At the rev-vdW-DF2 level, the reaction Nb(CH3NCH2)(N(CH3)2)4* → Nb(N(CH3)2)4* + CH3NCH2* on Si-terminated NbSi2(10-12) (remark: the barrier may be far too high, as the path may not begin at the reactant's lowest pose) shows a transition-state Nb–C bond length for the bond being broken of 2.70 Å, a rigid-slab imaginary frequency at the first-order saddle point, given as a positive number of 431 cm^-1, a net QTAIM charge on the adsorbate in the transition state of -1.35 e and a ZPE correction to the forward barrier of -0.05 eV.